{"formula": "rhombohedral ordered GaTe0.5Se0.5", "sg": "R3m", "case": "+1.5% uniaxial strain parallel to [1-100]", "xc": "PBE+D3(BJ)", "average transverse strain [%]": -0.379}
{"formula": "rhombohedral ordered LiTa0.5Nb0.5O3", "sg": "R-3", "case": "-3% uniaxial strain parallel to [11-20]", "xc": "GGA-PBE", "average transverse strain [%]": 0.680}
{"formula": "rhombohedral In4NP3", "sg": "R3m", "case": "-3% uniaxial strain parallel to [1-100]", "xc": "GGA-PBE", "average transverse strain [%]": 0.895}
{"formula": "TaWCN", "sg": "R3m", "case": "-1.5% uniaxial strain along [0001]", "xc": "GGA-PBEsol", "average transverse strain [%]": 0.435}
{"formula": "trigonal Ga2AgLiO4", "sg": "P3m1", "case": "-1.2% uniaxial strain parallel to [0001]", "xc": "GGA-PBEsol", "average transverse strain [%]": 0.345}
{"formula": "ZnSiN2", "sg": "P3m1", "case": "-0.8% uniaxial strain along [1-100]", "xc": "GGA-PBEsol", "average transverse strain [%]": 0.201}
{"formula": "10H-SiC", "sg": "P3m1", "case": "-1% uniaxial strain along [0001]", "xc": "GGA-PBEsol", "average transverse strain [%]": 0.100}
{"formula": "CdI2-type FeBr2", "case": "-1% uniaxial strain parallel to [11-20]", "xc": "rev-vdW-DF2", "average transverse strain [%]": 0.252}
{"formula": "trigonal ordered Sn0.5Ge0.5", "sg": "P3m1", "case": "-2.4% uniaxial strain parallel to [0001]", "xc": "GGA-PBEsol", "average transverse strain [%]": 0.584}
{"formula": "trigonal LuYO3", "sg": "P3m1", "case": "+1.6% uniaxial strain parallel to [0001]", "xc": "GGA-PBEsol", "average transverse strain [%]": -0.382}
{"formula": "trigonal Al2Ni", "sg": "P-3m1", "case": "-2.4% uniaxial strain parallel to [0001]", "xc": "GGA-PBEsol", "average transverse strain [%]": 0.601}
{"formula": "tetragonal Ni4TiAs2", "sg": "P42/mnm", "case": "+3% uniaxial strain parallel to [110]", "xc": "GGA-PBEsol", "average transverse strain [%]": -0.946}
{"formula": "hexagonal AlYO3", "case": "-2.4% uniaxial strain parallel to [1-100]", "xc": "r²SCAN", "average transverse strain [%]": 0.783}
{"formula": "trigonal ordered Cd0.25Zn0.75S", "sg": "P3m1", "case": "+1.2% uniaxial strain parallel to [1-100]", "xc": "GGA-PBEsol", "average transverse strain [%]": -0.365}
{"formula": "tetragonal CrN", "sg": "I4/mmm", "case": "+2% uniaxial strain parallel to [001]", "xc": "GGA-PBEsol", "average transverse strain [%]": -0.257}
{"formula": "tetragonal ordered HgSe0.8Te0.2", "sg": "I-4m2", "case": "-1% uniaxial strain parallel to [001]", "xc": "GGA-PBEsol", "average transverse strain [%]": 0.422}
{"formula": "WMo3S4Se4", "sg": "P3m1", "case": "-3% uniaxial strain along [11-20]", "xc": "PBE+D3(BJ)", "average transverse strain [%]": 0.511}
{"formula": "hexagonal Sc4GeAlC2", "sg": "P-6m2", "case": "-1.5% uniaxial strain parallel to [0001]", "xc": "GGA-PBE", "average transverse strain [%]": 0.243}
{"formula": "TiS", "sg": "P63/mmc", "case": "-0.8% uniaxial strain along [0001]", "xc": "GGA-PBEsol", "average transverse strain [%]": 0.279}
{"formula": "trigonal Al3GaIn2N6", "sg": "P31m", "case": "+1.2% uniaxial strain parallel to [0001]", "xc": "GGA-PBE", "average transverse strain [%]": -0.257}
{"formula": "tetragonal ordered Zr0.5Hf0.5O2", "sg": "P-4m2", "case": "+1.2% uniaxial strain parallel to [110]", "xc": "GGA-PBE", "average transverse strain [%]": -0.229}
{"formula": "wurtzite Si0.5Ge0.5", "sg": "P63mc", "case": "-0.75% uniaxial strain parallel to [1-100]", "xc": "GGA-PBEsol", "average transverse strain [%]": 0.139}
{"formula": "rhombohedral Zr2CN", "sg": "R-3m", "case": "-2.25% uniaxial strain parallel to [11-20]", "xc": "GGA-PBEsol", "average transverse strain [%]": 0.512}
{"formula": "trigonal TiO2", "sg": "P3121", "case": "+1.6% uniaxial strain parallel to [1-100]", "xc": "GGA-PBEsol", "average transverse strain [%]": -0.599}